Simulation summary

compound & case & theory & remark & result \\
\hline
a-HfO$_{2}$ between two Ti$_{3}$AlC(001) contacts & Al atom (bonded to 1 O at 1.93 Å and 7 Ti at 2.74 to 3.10 Å; 3.1 Å from the defect's centre; in the electrode's outer plane) at a Ti vacancy (in the electrode's outer plane) in a stack & r2SCAN ΔSCF & atoms' shifts narrowly missed their lab check; one small model of the interface; the stack's own moments are left out; the frozen core made Al's shifts 12% off in test molecules & Al 2p XPS chemical shift from the mean line of the electrode interior in the defect-free stack 0.31 eV \\
amorphous ZrO2 on amorphous Al2O3 & Al atom (bonded to 3 O at 1.79 to 1.94 Å; 1.6 Å from the defect's centre; 4.1 Å into the amorphous Al2O3 from the interface) at an O vacancy (charge 0; 3.0 Å into the amorphous Al2O3 from the interface) in a stack & r2SCAN ΔSCF on HSE06 geometries & atoms' shifts narrowly missed their lab check; one small model of the interface; the frozen core made Al's shifts 12% off in test molecules & ΔBE (Al 2p, same atom, with defect minus without) -1.21 eV \\